We ran r2SCAN+rVV10 on Fm-3m Au(110) on R-3m CaGa2As2(11-20) and found that its shortest distance across is 2.49 Å and its interface dipole is 1.38 eV.
When Ti$_5$Ru$_6$Bi$_2$ (space group I4/mmm) is calculated with r²SCAN, the volume is 16.9 Å³ per atom.
We ran r2SCAN+rVV10 on Ag(111) on TiC(001) (rock salt structure) and found that its work of separation is 1.66 J/m², its work of adhesion (at most twice the metal's surface energy) is 1.66 J/m², its contact angle is 70.2 degrees and its spacing is 2.33 Å.
We ran r2SCAN+rVV10 on the cubic TaN(100)/cubic Sc$_2$O$_3$(100) interface (remark: this method failed a lab check: work of separation) and found that its work of separation is 1.35 J/m².